[rev-vdW-DF2] single Cl-for-W substitution 5.1 Å under the terminating Si plane of tetragonal WSi2(112), Cl moves off-site on relaxation (remark: this method missed its lab check on pure metals): substitution energy of Cl for W (Cl referenced to gas-phase HCl minus ½ H2, W to solid W) = 5.82 eV
[r²SCAN+rVV10] HCl/Si(111):H, with each top-layer Si bonded to a single H, 0.87 intact molecules per nm²: total Bader charge summed over the adsorbate atoms, net of nuclear charge = -0.02 e, vacuum level shift ΔE_vac due to adsorption = 0.30 eV
[r²SCAN+rVV10] HfO2:Y (Pca2₁, 6.25% cation-site substitution, 1.56% of O sites vacant for charge balance), (001) film, -3% epitaxial strain, one Hf30Y2O63 SQS supercell: Y effective coordination number = 6.3, average bond length of Y = 2.229 Å, Hf effective coordination number = 6.7, average bond length of Hf = 2.105 Å, O effective coordination number = 3.4, average bond length of O = 2.108 Å
[binary-encounter-Bethe (BEB) theory on Hartree-Fock orbitals with an ωB97M-V threshold] gaseous SiF2I, name: difluoroiodosilyl radical (remark: not checked against measurements): electron-impact TICS at 10 eV = 0.0884 Å², electron-impact TICS at 12 eV = 0.601 Å², electron-impact TICS at 15 eV = 1.83 Å², electron-impact TICS at 20 eV = 3.64 Å², electron-impact TICS at 30 eV = 6.38 Å², electron-impact TICS at 50 eV = 8.51 Å²
[rev-vdW-DF2//r²SCAN+rVV10] (110) CuCl, ligand transfer Cl* + H(Me2amd) → Me2amd* + HCl (Me2amd = N,N'-dimethylacetamidinate), which hands Me2amd to a top Cu atom (originally bonded to 3 Cl), surface unit cell of 1.60 nm² (remark: r2SCAN+rVV10 missed its lab check on barriers; a higher saddle may lie on the way; the whole slab distorted, so it may not be the real surface): intrinsic activation energy (relative to the adsorbed reactant) = 1.37 eV, transition state energy with respect to the separated reactants = 0.08 eV, reverse reaction barrier with an intermediate as the initial state = 0.46 eV
[HSE06 (partly with r²SCAN force constants) + T-matrix and Boltzmann transport] GaInZnO4 (R3m, #160), vacant O lattice site, ordered configuration, O site (1 Zn, 3 In neighbors), charge state q = 0, isotropic average (remark: the same calculation in r2SCAN missed its lab check; the real, disordered material conducts heat much less well; a lower structure may have been missed; this charge state may not be the stable one): defect concentration for a 10% reduction in lattice thermal conductivity at 300 K = 1.4e+19 per cm³, defect concentration for a 50% reduction in lattice thermal conductivity at 300 K = 3.9e+20 per cm³
[transition-state theory on r²SCAN+rVV10] Ru(0001) (clean surface), reaction Ru(tmm)(CO)3 → C7H5O3Ru* + H* (by C-H scission; Ru(tmm)(CO)3 = tricarbonyl(trimethylenemethane)ruthenium) at a full inhibitor layer of 1,2,4-triazole (bound by triazole → C2H3N3*; 3.8 per nm²), surface cell area 1.57 nm², p = 10 Pa (remark: not checked against measurements; assumes that the H is carried off; with estimated vibrations): log10 of the net rate per site in s⁻¹ at 150 °C, for this reaction in the absence of competing ones = -5.7, log10 of the net rate per site in s⁻¹ at 250 °C, for this reaction in the absence of competing ones = -4.8, log10 of the net rate per site in s⁻¹ at 350 °C, for this reaction in the absence of competing ones = -4.2
[r²SCAN ΔSCF on HSE06 geometries] amorphous HfO2 on amorphous InGaZnO4, O atom (bonded to 2 Ga at 1.86 to 1.89 Å, 1 Hf at 2.26 Å and 1 In at 2.34 Å; 3.3 Å from the defect's centre; 2.0 Å into the amorphous InGaZnO4 from the interface) at interstitial H (charge +1; 0.4 Å into the amorphous HfO2 from the interface) in a stack (remark: atoms' shifts narrowly missed their lab check; one small model of the interface; includes a wider rearrangement of the stack): O 1s binding energy shift with respect to the same atom without the defect = 0.64 eV
[ωB97M-V//ωB97X-D3(BJ)] gas-phase dissociation ZnMe(nBu) → ZnMe + nBu (remark: not checked against measurements): bond dissociation energy at 0 K = 2.94 eV
[r²SCAN ΔSCF] monoclinic HfO2 (P21/c, #14), complex formed by a native O interstitial and a substitutional Ti impurity at the Hf site, charge -2, on the O site with 3 Hf at 2.04 to 2.14 Å, atom: Hf with 8 O at 2.05 to 2.37 Å, 1.9 Å from the defect (remark: such values missed their lab check, which had only other elements; the frozen core may make Hf's shifts 10 to 20% too large): change in hafnium 4f binding energy from its perfect-crystal value = -0.59 eV, initial-state contribution to the Hf 4f core-level shift relative to the perfect crystal = -0.52 eV, final-state term of the Hf 4f CLS (referenced to the defect-free bulk) = -0.07 eV
[DFT (r2SCAN)] antimony on Si sites in the tetragonal WSi2(110) / Ta-terminated WC-type TaN(0001) coincidence interface, substitutional solute on the Si sublattice at 1.0 Å from the interfacial plane, 0.71 nm² per solute, 4:9 supercell matching, rotation 0.2°, in-plane strain in TaN of 3.1% and 2.3% (remark: not checked against measurements; an idealized interface, with no sites tried inside the TaN): solute segregation energy, referenced to a substitutional site in bulk WSi2 (negative values favour segregation) = -0.58 eV
[ωB97M-V/SMD//B3LYP-D4] the aqueous cleavage of the Si-Si bond of SiH(GeH3)2-SiH3 (a cluster model of SiGe) by HF2⁻, 3 further explicit waters, etchant at 1 mol/L, associative path (remark: this method missed its lab check): complexation free energy at 25 °C (reactant complex minus separated reactants) = 27.7 kJ mol⁻¹, Gibbs energy change at 25 °C on going from the separated reactants to transition state 1 (Si-F formation accompanied by 2 H transfers) = 73.1 kJ mol⁻¹, Gibbs energy change from the separated reactants to the first intermediate (adduct) at 25 °C = 58.4 kJ mol⁻¹, free energy of intermediate 2, with the bond cleaved and a new group on the centre, relative to the isolated reactants at 25 °C = 107.0 kJ mol⁻¹, G(TS3, 2 H transfers) − ΣG(isolated reactants) at 25 °C = 113.6 kJ mol⁻¹, free energy of the product complex with respect to the isolated reactants at 25 °C = -54.1 kJ mol⁻¹
[optB88-vdW//r²SCAN+rVV10] W(110) (clean surface), methanesulfonic acid adsorbed, 1.13 nm² surface unit cell (remark: not checked against measurements; a lower, reacted state exists): molecular adsorption energy (negative if bound) = -1.05 eV
[r²SCAN+rVV10] hydrogen-free silicon oxycarbide glass with 9 atomic percent carbon (simulated as Si42C10O64), one N2 molecule (remark: not checked against measurements; the glass is a bond-switching model; for the intact gas, which may also react with the glass; in some cells the top is approximate, as no saddle converged): median permeation barrier over 5 cells (highest point on the lowest-barrier path through the glass, relative to the free gas) = 0.61 eV, E_perm incl. ZPE (top of easiest path through the glass vs. free gas, median of 5 cells) = 0.66 eV, median diffusion activation energy ED (5 cells, maximum along the most favourable pathway through the glass, measured from the most stable site) = 0.92 eV, median ZPE-corrected diffusion barrier over 5 cells, from the most stable site to the highest point of the easiest path through the amorphous network = 0.95 eV
[DD-PBE0] oxygen vacancy in amorphous indium–gallium–zinc oxide (In:Ga:Zn atomic ratio 10:1:1), independent structural model 3 with 177 atoms (remark: a learned potential made the glass; not checked against measurements; corrected for the glass's own relaxation): energy of the conduction band minimum relative to the (+2/0) transition level, between each charge state's most favourable site = -0.46 eV
[HSE06 on r²SCAN geometries] amorphous InGaZnO_x (In/Ga/Zn molar ratio 1/1/2), O atom (of a hydroxyl; neighbours Zn at 2.08 Å (which has 5 O), Zn at 2.10 Å (4 O), In at 2.35 Å (3 O); H at 0.969 Å; 0.97 Å from the defect) at interstitial H (charge -1; as a hydroxyl; nearest metals Zn at 2.3 Å, Zn at 2.5 Å, Zn at 2.6 Å, In at 2.9 Å and Zn at 2.9 Å) (remark: such values missed their lab check; a learned potential made the glass; it may ionize in a larger cell; metals trap two of the electrons, and in HSE06 such forms are almost never as stable as charge +1; includes a lasting rearrangement of the glass): electric quadrupole coupling constant C_Q of the O-17 nucleus = -6.77 MHz, asymmetry parameter η of the electric field gradient tensor = 0.46
[ωB97M-V//PBE0-D3(BJ)] gas-phase reaction Al(N(CH3)2)2(MeCp) → AlH(N(CH3)2)2 + cyclo[C(CH2)CHCHCHCH] (remark: this method missed its lab check on main-group barriers; a bond opens before this saddle, over an unknown barrier): single-step activation enthalpy at 298 K = 213.7 kJ mol⁻¹
[hybrid DFT (HSE06)] zircon-type HfSiO4, substitutional Al impurity at the Si site, charge 0, spin 1/2, about Cs symmetry, nucleus: O with 1 Al at 1.82 Å and 2 Hf at 2.20 to 2.35 Å, with the most spin (remark: a lower, rearranged state exists): isotropic ¹⁷O hyperfine constant A_iso = -47.6 MHz, ¹⁷O dipolar hyperfine coupling T (A∥ = a_iso + 2T) = -125 MHz, ¹⁷O quadrupolar coupling constant CQ = -14.5 MHz, ηQ = 0.18, Voronoi atomic spin population ρ = 0.844 electrons, s contribution to the site's PAW-sphere spin magnetisation = 0.012 electrons
[DFT (LDA)] perovskite phase of BaTiO3, P4mm film in (001) orientation, strained -2% along both in-plane directions, a ≤ b in the pseudocubic basis (remark: not checked against measurements): mean Ti polar displacement ⟨ua⟩ = 0.000 Å, b component of the average Ti polar displacement = 0.000 Å, mean polar displacement Δ_Ti along c = 0.165 Å
[ωB97M-V//r²SCAN+rVV10] amorphous TiO2 surface bearing 4.1 OH groups per nm², reaction aniline → aniline* (which only swaps a proton with the surface), 1.46 nm² surface unit cell (remark: not checked against measurements; one patch of a glass that a learned potential made; other bonds change too; the step only swaps a proton, and leaves the molecule whole): ΔE, separated reactants → adsorbed products = -1.24 eV
[r²SCAN+rVV10] bare Mo(110) slab, Cl atom (in Cl3Mo; bonded to Mo, and to 3 Mo of the surface) of the adsorbed product of the step MoCl4* → MoCl3* + Cl* (earlier: MoCl5 dissociates at its bond to Cl), coverage 0.89 × 10¹⁴ cm⁻² (remark: the product may have lower forms): bonded Cl–Mo distance = 2.56 Å, shortest Cl–Mo bond length to the surface = 2.54 Å, maximum Cl–Mo bond distance to the substrate = 2.82 Å, height above the topmost non-hydrogen atom of the adsorbate-free surface = 2.2 Å
[collision-limit rate theory on CCSD(T)//ωB97X-D3(BJ)] gas-phase ligand-exchange reaction HfI4 + AlH(CH3)2 → HfHI3 + Al(CH3)2I (remark: not checked against measurements; no saddle was found, and the real rate may be far lower): log10 of an upper bound on the high-pressure-limit rate coefficient in cm³ molecule⁻¹ s⁻¹ at 100 °C = -13.2, log10 of an upper bound on the high-pressure-limit rate coefficient in cm³ molecule⁻¹ s⁻¹ at 200 °C = -12.1, log10 of an upper bound on the high-pressure-limit rate coefficient in cm³ molecule⁻¹ s⁻¹ at 300 °C = -11.3, log10 of an upper bound on the high-pressure-limit rate coefficient in cm³ molecule⁻¹ s⁻¹ at 400 °C = -10.8
[r²SCAN+rVV10//rev-vdW-DF2] SiCl2N(CH3)2 on Si-terminated NiSi2(111) (remark: the same calculation in rev-vdW-DF2 missed its lab check): E_form relative to CH4, NH3, SiH4, HCl and H2 gases = -1.17 eV
[PBE0-D3(BJ) on r²SCAN+rVV10 geometries] amorphous-phase LaAlO3, reaction La-O + NH3 → La-NH2 + H-O of one molecule with one La-O bond, one site picked for a low TS, d(La–O) = 2.79 Å, CN(attacked La) = 6 O, CN(leaving O) = 4 La, ∠La–O–La = 87°, 127°, 130° to the bond (remark: the same calculation in r2SCAN+rVV10 missed its lab check on reaction energies; a learned potential made the glass; other bonds change too; the search is unsure in glasses with a metal; the attacked bond doesn't fully break): overall reaction energy from the free gas molecule and guest-free glass to the product (negative if downhill) = -0.63 eV